layered hexagonal (held flat) Al0.75Sc0.25N with Ca on 2.08% of the cation sites and Zr on 2.08% of the cation sites, stress-free, one quasi-random Al34Sc12ZrCaN48 cell; DFT-r2SCAN (remark: not checked against measurements); a-axis lattice constant 3.422 Å; unit-cell dimension along the c axis 4.294 Å
perovskite-type SrTiO3 with 1 Mg on the Ti sublattice and 1 vacancy on the O sublattice per 8 formula units, lowest arrangement found, stress-free, space group P1, pseudocubic axes a ≤ b ≤ c; r2SCAN+rVV10 (remark: not checked against measurements; its symmetry isn't settled); a-axis lattice constant 3.893 Å; unit cell parameter b 3.902 Å; length of lattice vector c 3.906 Å; V per formula unit 59.34 Å^3; average cation–anion–cation bond angle between linked octahedra 173.3 deg
wurtzite AlN alloyed with Gd at 8.33% of the cation sites, (0001) film at +2% biaxial strain, one quasi-random Al44Gd4N48 cell; r2SCAN+rVV10 (remark: not checked against measurements); a-axis lattice constant 3.232 Å; unit-cell dimension along the c axis 4.964 Å
rs-AlN with 12.5 cation% Zn and 4.17 cation% Mo, stress-free, one quasi-random Al40Zn6Mo2N48 cell; r2SCAN+rVV10 (remark: not checked against measurements); a-axis lattice constant 4.092 Å
B-doped layered hexagonal GaN (8.33% of cation sites, layers held flat), clamped to the wurtzite phase's (0001) plane at -3% biaxial strain, one quasi-random Ga44B4N48 cell; DFT (LDA) (remark: not checked against measurements); a-axis lattice constant 3.008 Å; unit-cell dimension along the c axis 5.933 Å
Pt5AgSi (platinum silver silicide) in P4/mmm; DFT-r2SCAN; cell parameter a 3.9267 Å; length of lattice vector c 7.0984 Å
zinc blende Al0.67Sc0.33N with B on 16.7% of the cation sites, stress-free, one quasi-random Al24Sc16B8N48 cell; DFT-PBEsol (remark: not checked against measurements); a-axis lattice constant 4.456 Å
zinc blende GaN co-doped with 12.5% Li and 12.5% Nb on the cation sites, stress-free, one quasi-random Ga36Li6Nb6N48 cell; DFT (LDA) (remark: not checked against measurements); a-axis lattice constant 4.502 Å
ZrO2 (polar orthorhombic Pca2₁) doped with Co on 9.38% of the cation sublattice and charge-balanced by vacancies on 4.69% of O sites, stress-free, one quasi-random Zr29Co3O61 cell; DFT (LDA) (remark: not checked against measurements); a-axis lattice constant 5.179 Å; b-axis lattice parameter 4.997 Å; unit-cell dimension along the c axis 5.051 Å
wurtzite GaN with Sr on 12.5% of the cation sites and Ge on 12.5% of the cation sites, stress-free, one quasi-random Ga36Sr6Ge6N48 cell; DFT-PBEsol (remark: not checked against measurements); a-axis lattice constant 3.276 Å; unit-cell dimension along the c axis 5.298 Å
wurtzite GaN with Li on 4.17% of the cation sites and Zr on 8.33% of the cation sites, stress-free, one quasi-random Ga42Zr4Li2N48 cell; DFT-HSE06 (remark: not checked against measurements); a-axis lattice constant 3.224 Å; unit-cell dimension along the c axis 5.199 Å
ZrO2 (polar orthorhombic Pca2₁) doped with Lu on 6.25% of the cation sublattice and charge-balanced by vacancies on 1.56% of O sites, (111) film at +2% biaxial strain, one quasi-random Zr30Lu2O63 cell; DFT-r2SCAN (remark: not checked against measurements); a-axis lattice constant 5.331 Å; b-axis lattice parameter 5.123 Å; unit-cell dimension along the c axis 5.152 Å